DFT results

With LAK + Landauer transport, we obtain for Ni substituting for Ru at the Σ3 (111)[1-10] symmetric tilt grain boundary in CsCl-type RuAl (1.62 solute atoms per nm²) (remark: the same calculation in r2SCAN missed its lab check on pure metals' clean boundaries; the solute hardly binds there; the solute's site lies off the boundary plane; may not be converged) a solute contribution to the specific grain boundary resistance of -0.15 fΩ m², an ASR (area-specific resistance) of 1.38 fΩ m², a mean electron reflection probability of 65.6 % and a Landauer conductance divided by cross-sectional area of 0.4764 ×10¹⁵ S/m².
With r2SCAN + Landauer transport, we obtain for fluorine at a Σ7 (321)[-111] symmetrical tilt grain boundary in body-centered cubic molybdenum (interstitial solute, 1.08×10¹⁴ atoms/cm²) (remark: this method missed its lab check on pure metals' clean boundaries; may not be converged) a solute contribution to the specific grain boundary resistance of 0.053 fΩ m², an ASR (area-specific resistance) of 0.820 fΩ m², a mean electron reflection probability of 49.4 % and a Landauer conductance divided by cross-sectional area of 0.6028 ×10¹⁵ S/m².